DFT results

Compound, Space group, System, Method, Remark, Result
Ca2AuZn4Si3, P-4m2, "Si and Zn on each other's sites, charge: 0", r2SCAN meta-GGA, -, close anti-site pair energy -0.18 eV
LiTaO3, Pnma, Ta on Li's site, r2SCAN with HSE06 band edges, further charges may be stable, zero-phonon energy for hole capture at a centre of charge +3 3.14 eV; relaxation energy for hole capture in charge state +3 0.77 eV; average phonon energy ⟨ħω⟩ for hole trapping at a defect of charge +3 73 meV; Huang–Rhys factor (lower bound) for hole capture in the +3 charge state 10.5; classical hole capture barrier (q = +3) 1.83 eV; PL peak position for radiative hole capture by the +3 charge state 2.37 eV
rhombohedral indium gallium zinc oxide, #160, In-site Rh (Rh_In), HSE06 hybrid DFT, -, double donor level (+2/+1) above Ev 0.04 eV; double donor level (+2/+1) below Ec 2.99 eV; donor level (+1/0) above Ev 1.03 eV; donor ionization energy (+1/0) 2.00 eV
orthorhombic Li4Ca(BO3)2, #58, "interstitial H atom (H_i), at the chemical potential limit most favorable to the defect", r2SCAN with HSE06 band edges, -, formation energy in the +1 charge state with the Fermi level at the valence band maximum -1.63 eV; formation energy in the -1 charge state with the Fermi level at the valence band maximum 5.93 eV